Calculations on the etch step (*Si)2(*SiF)Si• + PF5(g) → (*Si)2(*SiF)SiF + PF4(g) (the dangling bond taking F from PF5) on Si(100) 2×1 with both atoms of every dimer bearing one F (1.18 nm² cell) with HSE06-D3(BJ)//r²SCAN+rVV10 with a ωB97M-V cluster correction (remark: not checked against measurements; the path was followed in a higher electronic state) yield an adsorption energy before reaction (negative if bound) of -0.28 eV. Calculations on the reaction N-H* + GaEt3 → N-GaEt2* + C2H6 (first ligand exchange) on β-Si3N4(0001) with 6.0 NH2 and 6.0 NH per nm² (1.50 nm² cell) with HSE06-D3(BJ)//r²SCAN+rVV10 (remark: not checked against measurements) yield an adsorption energy before reaction (negative if bound) of -1.26 eV, a reaction energy (from the separated reactants to the separated products) of -1.06 eV, a reaction energy (from the separated reactants to the separated products, at the best site found) of -1.25 eV, a reaction energy (from the separated reactants to the adsorbed products, before desorption) of -1.34 eV and a desorption energy of the gaseous product of 0.29 eV. With HSE06-D3(BJ)//r²SCAN+rVV10, we obtain for the etch step (*O)3Si(CF3) + H2O(g) → (*O)3Si(OH) + CHF3(g) (H2O replacing CF3) on α-cristobalite SiO₂(101) slab terminated by 4.9 single Si–OH groups per nm² of surface (1.63 nm² cell) (remark: not checked against measurements) an adsorption energy before reaction (negative if bound) of -0.54 eV, a reaction energy (from the separated reactants to the separated products) of -1.50 eV, a reaction energy (from the separated reactants to the adsorbed products, before desorption) of -1.75 eV and a desorption energy of the gaseous product of 0.25 eV. With RPBE//r²SCAN+rVV10, we obtain for the reaction SiH2(g) + Cl* → SiH2Cl* (insertion in a surface bond) at a surface Ge atom on Cl-covered Ge(111) (1.25 nm² cell) (remark: not checked against measurements; a structure isn't fully relaxed) an adsorption energy before reaction (negative if bound) of -0.03 eV. With ωB97M-V//r²SCAN+rVV10, we obtain for the reaction O-H* + HfI4 → O-HfI3* + HI (first ligand exchange) on hydroxylated α-Al₂O₃ substrate, (0001) face, bridging OH site density 15.3 nm⁻² (1.37 nm² cell) (remark: not checked against measurements; a more strongly bound state lies off this path) an adsorption energy before reaction (negative if bound) of -2.57 eV. With RPBE//r²SCAN+rVV10, we obtain for the reaction SiH2Cl2(g) → SiH2Cl* + Cl* (dissociative adsorption) at neighbouring atoms of two dimers in one row (bare Ge and bare Ge) on otherwise H-covered Si(001)-2×1 (2.36 nm² cell) (remark: not checked against measurements) an adsorption energy before reaction (negative if bound) of 0.04 eV and a reaction energy (from the separated reactants to the product) of -1.06 eV. With r²SCAN+rVV10, we obtain for the reaction O-H* + GaEt3 → O-GaEt2* + C2H6 (first ligand exchange) on hydroxylated cubic bixbyite In₂O₃(111) with 3.4 bridging OH groups per nm² (1.78 nm² cell) (remark: not checked against measurements) an adsorption energy before reaction (negative if bound) of -1.63 eV, a reaction energy (from the separated reactants to the separated products) of -2.17 eV, a reaction energy (from the separated reactants to the separated products, at the best site found) of -2.28 eV, a reaction energy (from the separated reactants to the adsorbed products, before desorption) of -2.49 eV and a desorption energy of the gaseous product of 0.32 eV. Calculations on the etch step CF3I(g) → CF3 (on 1 O and 1 Ti) + I (on 1 Ti) (CF3I breaking its C-I bond) on clean TiO₂(110) (rutile) (1.15 nm² cell) with rev-vdW-DF2//r²SCAN+rVV10 (remark: not checked against measurements; sensitive to the slab's thickness) yield an adsorption energy before reaction (negative if bound) of -0.51 eV and a reaction energy (from the separated reactants to the product) of -1.69 eV. Calculations on the reaction BH3(g) → BH2* + H* (dissociative adsorption; BH2 goes to the B atom and H to the Ge atom) at the two atoms of one dimer (bare Ge and bare B) on clean Ge(001)-(2×1) (2.56 nm² cell) with RPBE//r²SCAN+rVV10 (remark: not checked against measurements) yield an adsorption energy before reaction (negative if bound) of -1.58 eV and a reaction energy (from the separated reactants to the product) of -1.07 eV. Calculations on the ligand transfer F* + Hhfac → hfac* + HF, which hands hfac to a top Zn atom (originally bonded to 5 F) on ZnF₂ surface with (110) orientation (1.65 nm² cell) with rev-vdW-DF2//r²SCAN+rVV10 (remark: not checked against measurements) yield an adsorption energy before reaction (negative if bound) of -1.00 eV and a reaction energy (from the separated reactants to the separated products, in the surface's lowest form found) of -0.26 eV. Calculations on the etch step *ZnF + HF(g) → *ZnF-F + H (on 1 O) (HF splitting its H-F bond) on fluorinated wurtzite ZnO(0001), with 5.6 bridging F per nm² (at a site with one O that starts bonded to Zn at 1.93, Zn at 1.93, Zn at 1.93 and Zn at 1.98 Å, 1.08 nm² cell) with rev-vdW-DF2//r²SCAN+rVV10 (remark: not checked against measurements; the polar slab has an unscreened field) yield an adsorption energy before reaction (negative if bound) of -0.90 eV and a reaction energy (from the separated reactants to the product) of -0.14 eV. With rev-vdW-DF2//r²SCAN+rVV10, we obtain for the reaction SiHCl3(g) → SiCl3* + H* (dissociative adsorption) at two neighbouring atoms of a step's edge (bare C and bare C) on otherwise hydrogen-covered (0001) face of 4H-SiC with bilayer steps (2.62 nm² cell) (remark: not checked against measurements) an adsorption energy before reaction (negative if bound) of -0.36 eV and a reaction energy (from the separated reactants to the product) of -3.37 eV. With RPBE//r²SCAN+rVV10, we obtain for the ligand transfer O* + NbCl5 → O-NbCl4* + Cl*, which hands Cl to a top Hf atom (originally bonded to 6 O) on bare m-HfO₂(1̄11) surface (1.31 nm² cell) (remark: not checked against measurements) an adsorption energy before reaction (negative if bound) of -1.10 eV, a reaction energy (from the separated reactants to the product) of -1.05 eV and a reaction energy (from the separated reactants to the product, at the best site found) of -1.10 eV. Calculations on the ligand transfer F* + BCl3 → Cl* + BFCl2, which hands Cl to a top Sc atom (originally bonded to 5 F) on 5-coordinated surface site of ScF₃ (100) (1.62 nm² cell) with HSE06-D3(BJ)//r²SCAN+rVV10 (remark: not checked against measurements) yield an adsorption energy before reaction (negative if bound) of -1.19 eV, a reaction energy (from the separated reactants to the separated products) of -0.49 eV, a reaction energy (from the separated reactants to the adsorbed products, before desorption) of -1.72 eV and a desorption energy of the gaseous product of 1.22 eV. With rev-vdW-DF2//r²SCAN+rVV10, we obtain for the reaction PH2C(CH3)3(g) → PHC(CH3)3* + H* (dissociative adsorption; PHC(CH3)3 goes to the In atom and H to the P atom) at the two atoms of one dimer (bare In and bare P) on bare InP(001)(2×4) mixed-dimer surface (2.77 nm² cell) (remark: not checked against measurements) an adsorption energy before reaction (negative if bound) of -0.86 eV and a reaction energy (from the separated reactants to the product) of -0.73 eV. With r²SCAN+rVV10, we obtain for the etch step (*O)SiF3 + HF(g) → *OH + SiF4(g) (HF breaking the last Si-O back bond; once the site has reacted with 2 HF; the site also has a dative bond to *NH2) on amorphous Si₂N₂O with surface concentrations [NH₂] = 1.7 nm⁻², [OH] = 3.4 nm⁻² and [NH] = 3.4 nm⁻² (at the Si that starts bonded to F at 1.64, F at 1.64, F at 1.67, N at 1.75 and O at 1.77 Å, whose 1.77 Å bond breaks, 1.18 nm² cell) (remark: not checked against measurements; one patch of a glass that a learned potential made; one site of one small amorphous model; the reference surface relaxed to a lower form; the surface is metastable, as it has a lower form) an adsorption energy before reaction (negative if bound) of -0.74 eV and a reaction energy (from the separated reactants to the separated products, at the best site found) of -0.41 eV. With RPBE//r²SCAN+rVV10, we obtain for the ligand transfer F* + Si(CH3)4 → CH3* + SiF(CH3)3, which hands CH3 to a top Zr atom (originally bonded to 6 F) on β-ZrF₄ (100) surface (1.54 nm² cell) (remark: not checked against measurements) an adsorption energy before reaction (negative if bound) of 0.49 eV, a reaction energy (from the separated reactants to the separated products) of 0.93 eV, a reaction energy (from the separated reactants to the adsorbed products, before desorption) of 1.14 eV and a desorption energy of the gaseous product of -0.21 eV. Calculations on the etch step HCl(g) → Cl (on 1 Ti) + H (on 1 Si and 1 Ti) (HCl breaking its H-Cl bond) on bare C54-TiSi2(001) (1.57 nm² cell) with RPBE//r²SCAN+rVV10 (remark: not checked against measurements; the surface is metastable, as it has a lower form) yield an adsorption energy before reaction (negative if bound) of -0.09 eV and a reaction energy (from the separated reactants to the product) of -1.44 eV.